Simulation summary

magnesium tin nitride (MgSnN2) (space group P3m1, trigonal) (+1.6% biaxial strain in the (11-20) plane) was studied in WC, where its strain energy equals 4.663 meV/atom and its average of the two in-plane principal stresses (tension taken as positive) equals 3.263 GPa.
Within DFT-PBE, chalcopyrite CuAlS2 (space group I-42d) (+1% uniaxial strain along [001]) is found to have a strain energy of 0.339 meV/atom and a uniaxial stress (tension positive) of 0.615 GPa.
Within DFT-PBE, Mg3ZnO4 (space group Pm-3m) (-0.8% biaxial strain in the (001) plane) is found to have a strain energy of 1.226 meV/atom and an average of the two in-plane principal stresses (tension taken as positive) of -2.363 GPa.
Within EAM (force field), Fe3Ni2 (space group P4/mmm) (-1% biaxial strain in the (001) plane) (remark: doubtful: it relaxed to a cell whose proportions differ from the given one's by over 8%) is found to have a strain energy of 0.736 meV/atom and an average of the two in-plane principal stresses (tension taken as positive) of -1.133 GPa.
GeSiO4 (space group P2/c, monoclinic) (+2% biaxial strain in the (001) plane, other dimensions held) was studied in DFT-PBE (remark: doubtful), where its strain energy equals 10.95 meV/atom.
Ge3Si (space group R-3m) (+1.5% biaxial strain in the (0001) plane) was studied in DFT-r2SCAN, where its strain energy equals 5.932 meV/atom and its average of the two in-plane principal stresses (tension taken as positive) equals 2.775 GPa.
Within SevenNet-l3i5 (machine-learned potential), Ag3Na2Cl5 (space group C2/m, monoclinic) (-2% biaxial strain in the (100) plane) is found to have a strain energy of 2.370 meV/atom and an average of the two in-plane principal stresses (tension taken as positive) of -0.854 GPa.
LiAg3Cl4 (space group P-43m) (-3% biaxial strain in the (001) plane) was studied in DFT-r2SCAN, where its strain energy equals 1.322 meV/atom and its average of the two in-plane principal stresses (tension taken as positive) equals -0.257 GPa.
Ni6NbTa (space group Pmm2, orthorhombic) (-1.5% biaxial strain in the (100) plane) was studied in SevenNet-l3i5 (machine-learned potential), where its strain energy equals 5.849 meV/atom and its average of the two in-plane principal stresses (tension taken as positive) equals -5.217 GPa.
InPd (space group Pm-3m, cubic) (-1% uniaxial strain along [110]) was studied in MACE-MPA-0 (machine-learned potential), where its strain energy equals 0.334 meV/atom and its uniaxial stress (tension positive) equals -0.595 GPa.
WSTe (space group P-6m2, hexagonal) (+3.6% uniaxial strain along [11-20], other dimensions held) was studied in PBE+D3(BJ), where its strain energy equals 14.17 meV/atom and its uniaxial stress (tension positive) equals 6.083 GPa.
Within GFN1-xTB (tight binding), 2H-tungsten diselenide (-1.6% uniaxial strain along [1-100]) is found to have a strain energy of 2.782 meV/atom and a uniaxial stress (tension positive) of -3.011 GPa.
LaScTa2O8 (space group Cm) (-1% uniaxial strain along [100]) was studied in DFT-PBEsol, where its strain energy equals 0.580 meV/atom and its uniaxial stress (tension positive) equals -1.116 GPa.
Within PET-OMat-S (machine-learned potential), cubic calcium titanate (space group Pm-3m, cubic) (+2% biaxial strain in the (001) plane, other dimensions held) is found to have a strain energy of 11.60 meV/atom and an average of the two in-plane principal stresses (tension taken as positive) of 7.512 GPa.
Within PBE+D3(BJ), GaAlP2 (space group P-4m2) (-0.75% uniaxial strain along [100]) is found to have a strain energy of 0.465 meV/atom and a uniaxial stress (tension positive) of -0.987 GPa.
Si2GeSn (space group Pmm2, orthorhombic) (+3% biaxial strain in the (001) plane, other dimensions held) was studied in DFT (LDA), where its strain energy equals 20.48 meV/atom and its average of the two in-plane principal stresses (tension taken as positive) equals 4.475 GPa.
Within r2SCAN+D4, Al2SeS (space group P-6m2, hexagonal) (-1.6% biaxial strain in the (0001) plane) is found to have a strain energy of 5.192 meV/atom and an average of the two in-plane principal stresses (tension taken as positive) of -2.292 GPa.
AlGa2PAs2 (space group I-4m2, tetragonal) (+1.5% uniaxial strain along [100]) was studied in GFN1-xTB (tight binding), where its strain energy equals 1.310 meV/atom and its uniaxial stress (tension positive) equals 1.210 GPa.
FeMn3La4Si4 (space group Pmm2, orthorhombic) (+3% biaxial strain in the (001) plane) was studied in PET-OMat-S (machine-learned potential), where its strain energy equals 13.39 meV/atom and its average of the two in-plane principal stresses (tension taken as positive) equals 3.270 GPa.
Within MACE-MPA-0 (machine-learned potential), CoNaF4 (space group Cmmm, orthorhombic) (-1.5% biaxial strain in the (001) plane) is found to have a strain energy of 1.528 meV/atom and an average of the two in-plane principal stresses (tension taken as positive) of -1.199 GPa.
Hg2SeTe (space group P-4m2) (+5.4% shear strain between [110] and [001]) was studied in DFT-PBE, where its strain energy equals 5.425 meV/atom and its shear stress equals 0.970 GPa.
Within DFT-PBEsol, In2GeSiO7 (space group Cm, monoclinic) (+1.5% uniaxial strain along [100]) is found to have a strain energy of 0.875 meV/atom and a uniaxial stress (tension positive) of 1.735 GPa.
Within rigid-ion Morse (force field), strontium stannate (SrSnO3) (space group R-3, rhombohedral) (-2% uniaxial strain along [0001]) is found to have a strain energy of 2.276 meV/atom and a uniaxial stress (tension positive) of -2.441 GPa.
A 2D sheet of tin monosulfide (SnS) (+3.2% uniaxial strain along a shortest lattice vector) was studied in PET-OMat-S (machine-learned potential), where its strain energy equals 3.183 meV/atom and its 2D uniaxial stress σ (positive in tension) equals 0.758 N/m.
Within MACE-MPA-0 (machine-learned potential), NdMn2Si2 (space group I4/mmm) (+1.5% uniaxial strain along [110]) is found to have a strain energy of 1.883 meV/atom and a uniaxial stress (tension positive) of 2.377 GPa.
InAlPAs (space group R3m) (+1% biaxial strain in the (0001) plane) was studied in PET-OMat-S (machine-learned potential), where its strain energy equals 2.036 meV/atom and its average of the two in-plane principal stresses (tension taken as positive) equals 1.276 GPa.
Within PET-OMAD-S (machine-learned potential), spinel CdY2S4 (+0.5% biaxial strain in the (001) plane) is found to have a strain energy of 0.259 meV/atom and an average of the two in-plane principal stresses (tension taken as positive) of 0.349 GPa.
Within PET-OMat-S (machine-learned potential), spinel CdIn2O4 (space group Fd-3m) (+0.75% biaxial strain in the (110) plane) is found to have a strain energy of 1.022 meV/atom and an average of the two in-plane principal stresses (tension taken as positive) of 1.489 GPa.
Within GFN1-xTB (tight binding), wurtzite SiGe (space group P63mc) (-2.4% uniaxial strain along [11-20]) is found to have a strain energy of 4.802 meV/atom and a uniaxial stress (tension positive) of -2.803 GPa.
Within PET-OMAD-S+D3(BJ) (machine-learned potential), antimony selenoiodide (SbSeI) (space group Pnma, orthorhombic) (+1% uniaxial strain along [100], other dimensions held) is found to have a strain energy of 0.409 meV/atom and a uniaxial stress (tension positive) of 0.447 GPa.
Within PET-OMAD-S+D3(BJ) (machine-learned potential), InGaP2 (space group Pmn21) (+3% shear strain between [001] and [100]) is found to have a strain energy of 1.898 meV/atom and a shear stress of 0.903 GPa.
NbSi6C7 (space group R3m) (+2% biaxial strain in the (0001) plane) was studied in CHGNet 0.3.0 (machine-learned potential), where its strain energy equals 8.051 meV/atom and its average of the two in-plane principal stresses (tension taken as positive) equals 5.905 GPa.